Computed values

2H-BaNiO3 by r2SCAN+U+rVV10, without spin-orbit coupling, at 300 K -> m*_DOS,e 6.52 m_0, DOS effective mass md* for holes 7.86 m_0
BReW (P4/mbm), compare: mixture by BEEF-vdW -> DFT formation energy E_form (BEEF-vdW) -0.238 eV per atom, σ(ΔEf) over the BEEF-vdW ensemble 0.100 eV per atom, spread of ΔE = E − E(competing-phase mixture) 9 meV atom⁻¹, proportion of ensemble members predicting it to be more stable than the competing-phase mixture 0.00 %
Mg4O30Zr13 (P-1) by r²SCAN -> E_form -3.54 eV per atom
SeTe2 (P3_1) by r2SCAN+rVV10 -> magnetic moment 0.00 μB/atom
CoFe4Ga (P4/mmm) by r²SCAN -> magnetic moment 2.04 μB/atom
TlCu3In6GeSe13 (R3), (11-20) surface by r2SCAN+rVV10 (remark: may be polar) -> surface energy per unit area 0.53 J m-2
CaGa2Li (Cmcm) by r2SCAN+rVV10 -> E_form -0.43 eV per atom
BeLa2O4 (P2_1/c) by r²SCAN -> volumetric mass density 6.53 g/cm³, E_hull (compound itself excluded from the hull) 18 meV atom⁻¹, cohesive energy of the solid 6.74 eV per atom
GaLaN2 (P2_1/c) by G0W0@r2SCAN, before the exciton -> calculated Eg (G0W0, no excitonic correction) 3.90 eV
Al4Fe2Ga2Ru9Ta (0 1 0) (C2/m) by r²SCAN -> surface energy per unit area 2.44 J m-2
AlAsBe3Te3 (Pmn2_1) by HSEsol -> magnetic moment 0.00 μB/atom
K2Nb3O9Sn (P3m1) by r²SCAN -> root-mean-square Fermi speed ⟨v_F²⟩^(1/2) 5.05 10⁵ m/s